First-principles data

HSE predicts that F interstitial near the amorphous Al₂O₃/amorphous InGaZnO₄ interface (6.3 Å into the amorphous InGaZnO4 from interface 2, bonded to 2 In at charge +1, bonded to 2 In + 1 Zn at charge -1) (remark: one site in one model; a metastable level; includes a wider rearrangement of the stack; the defect moves or rebonds away from this site; not converged with the cell's size; its depth differs with its charge; this method missed its lab check; includes rebonding) has a vertical level above valence band of amorphous InGaZnO4 (charge 0 to -1) of 2.99 eV, a relaxation energy after the vertical transition (charge 0 to -1) of 2.21 eV and a mass-weighted displacement ΔQ between the charge states (0/-1) of 25.9 amu^½ Å.